DFT results

At the r2SCAN+rVV10 level, IrCoHf2La (Cmcm, no. 63) shows an atomic volume of 21 Å3/atom. According to MACE-MPA-0 (machine-learned potential), CuTiBa2N (P4/mmm, no. 123) has a formation enthalpy of -0.3 eV per atom. According to DFT (PBEsol), PtNb (P2/m, no. 10) has a ΘD (elastic) of 378.2 K. At the DFT-LDA level, Ga5P2As2Sb (R3m, no. 160) (remark: doubtful: it includes the strain energy of another functional's geometry) shows a formation enthalpy of -0.3 eV per atom. According to DFT (PBEsol), Ag2CuZn (P4mm) has a ΘD (elastic) of 253.1 K. At the MS2 level, VTi2Si2 (P4/mbm, no. 127) shows a calculated E_gap of 0.0 eV. According to GW (G0W0@r2SCAN), SrC2 (P4_2/mnm, no. 136) has a calculated E_gap of 4.2 eV. According to HSE06 hybrid DFT, NaCl-type SrO (under uniaxial strain of +1% in the [110] direction) has a calculated lowest direct band-gap energy E_dir of 4.864 eV. In the lab, unstrained SrO (NaCl structure, Fm-3m) shows a smallest direct gap of 5.79 eV (2 K, at X). According to DFT (PBEsol), BiScS2 (C2/c, no. 15) (uniaxial strain ∥ [010]: -2.4%, transverse dimensions constant) (remark: without LO-TO splitting) has a top zone-centre optical mode of 371 1/cm. According to DFT (PBEsol), Al3AgSb2Te2 (P-4m2, no. 115) has a ΘD (elastic) of 227.6 K. At the PBE0 level, GeS2 (Fdd2, no. 43) shows a calculated E_gap of 4.3 eV. As measured, GeS2 (amorphous) has an optical gap of 3.07 eV (298 K, Tauc gap). According to PET-OMAD-S (machine-learned potential), GaAlTe5 (I-4, no. 82) has a formation enthalpy of -0.3 eV per atom.